First-principles data

compound; space group; functional; remark; excess enthalpy over a mechanical mixture of C2/m MnAu2Ag6 and C2/m FeAu2Ag6 [meV per atom]
MnFeAu4Ag12; P-1; hybrid DFT (HSE06); doubtful: it includes the strain energy of another functional's geometry; 0.201